## LiScC [F-43m]
PBEsol results
formation energy from the elements: -0.29 eV/atom

## Pb3Zn2Te5 [I-4m2]
PBEsol results
formation energy from the elements: -0.16 eV/atom

## wurtzite-stannite Cu2CdSiSe4
PBEsol results
remark: without LO-TO splitting
top zone-centre optical mode: 406 cm^-1

## InNbF6 [Fm-3m]
PBEsol results
lowest ω_opt(Γ) (< 0 if imaginary): -30.55 cm^-1
average high-frequency dielectric constant: 2.193
long-wavelength index of refraction (isotropic average): 1.481
n_e − n_o: 0.000

## MgZnCd5Te7 [Cm], at 1 GPa
HSE06 results
theoretical lowest direct bandgap: 1.851 eV

## RbKHgO2 [I4mm]
PBEsol results
theoretical energy gap: 2.13 eV

## BaAg2TiF8 [P2/m], at 2 GPa
r2SCAN results
maximum first-shell Ba–neighbour separation r_max: 2.730 Å
(V − V_0)/V_0: -5.107 %

## BeCdO2 [I-42d], at 6 GPa
PBEsol results
lowest ω_opt(Γ) (< 0 if imaginary): 120.2 cm^-1
mean κ_lat (T = 300 K): 8.963 W/m·K
300 K lattice thermal conductivity (LTC) transverse to the c axis: 9.255 W/m·K
lattice contribution to the c-axis thermal conductivity at 300 K: 8.379 W/m·K
κ_l,avg (300 K, no isotope scattering): 9.206 W/m·K

## ScKTe2 [P-3m1]
mBJ results
harmonic mean of the directional hole effective masses: 0.369 mₑ

## CsRbP2F8 [C2], on the lattice of CsRbAs2F8
HSE06+BSE results
E_B of the lowest-lying direct exciton: 2.175 eV
E_X (lowest bright state): 4.067 eV
n at 589 nm including e–h interaction: 1.568

## MgIn2S4 [I-42m], on the lattice of MgIn2Se4
r²SCAN+D3(BJ) results
theoretical lowest direct bandgap: 1.875 eV

## Cu2InBTe2Se2 [P1]
r²SCAN+D4 results
volume per atom: 22.8 Å³/atom

## Ba2As [I4/mmm]
HSE03 results
theoretical energy gap: 0.00 eV

## Zn2STe [P3m1]
r²SCAN+SOC results
theoretical lowest direct bandgap: 0.414 eV

## Zr2NbAuN [P4/mmm]
HSE06 results
remark: doubtful: it includes the strain energy of another functional's geometry
formation energy from the elements: -0.92 eV/atom

## NbIrSn [F-43m]
LDA results
lowest ω_opt(Γ) (< 0 if imaginary): 193.5 cm^-1